Computed values

crystal  system  theory  calculated Eg (at the transition state) [eV]
HfO2:Cd (Pca2₁, 6.25% cation-site substitution, 3.12% of O sites vacant for charge balance)  stress-free, one SQS (Hf30Cd2O62), homogeneous switching, polar layers become spacers and spacers become polar  HSE06 on r2SCAN+rVV10 geometries  4.94